Computed values

[LDA] CsLiHgF6 in P312 (remark: doubtful: it includes the strain energy of another functional's geometry): formation enthalpy = -2.0 eV/atom
[r²SCAN] Ta2NbB6 in P-31m: lattice parameter a = 5.354 Å, lattice parameter c = 3.318 Å